| crystal | space group | functional | formation energy per atom [eV per atom] | measured |
|---|---|---|---|---|
| ordered Hg₀.₂₅Zn₀.₇₅O | C2, No. 5 | r2SCAN+rVV10 | -1.31 | - |
| potassium metatitanate (K₂TiO₃) | Pna2₁, No. 33 | r2SCAN+rVV10 | -2.66 | K2TiO3 (Cmcm): formation enthalpy -1610 kJ/mol |
| ThSeS | P2₁/m, No. 11 | r2SCAN | -2.05 | - |
| CeMoBO6 | P21/c | r2SCAN+U | -2.78 | - |
| Li2ThP2 | P-3m1 | r2SCAN | -1.23 | - |
| CaPo₆Te₂ | P4/nmm, No. 129 | r2SCAN | -0.39 | - |
| KNa₂TaSe₄ | I4̄2m, No. 121 | r2SCAN | -1.22 | - |
| lithium cyanate (LiOCN) | R3m, No. 160 | rev-vdW-DF2 | -1.06 | - |
| Ca2MgCuSb4 | P-4m2 | PBEsol | -0.57 | - |
| NaAs₃F₁₀ | P6₃, No. 173 | r2SCAN | -2.38 | - |
| LiAg₂HS₂ | R3m, No. 160 | PBE | -0.34 | - |
| Zr₂SiAs₃ | P4̄m2, No. 115 | r2SCAN | -0.90 | - |